First-principles data

Formula, System, Method, Remark, Result
CH3CCHC(C)O adsorbed on Mo(321), -, rev-vdW-DF2, -, "shortest C-Mo distance (adsorbate C, surface Mo) 2.09 angstrom; shortest O-Mo distance (adsorbate O, surface Mo) 2.07 angstrom; shortest H-Mo distance (adsorbate H, surface Mo) 2.12 angstrom; longest C-C bond length in the adsorbate 1.54 angstrom; r(C–O) within the adsorbate 1.39 angstrom"
CO precursor or reactant on an unpassivated β-Mo2N(001) surface, "molecular adsorption, coverage 0.69 nm⁻²", RPBE, "the surface is metastable, as it has a lower form", shortest adsorbate–surface C–Mo distance 2.19 angstrom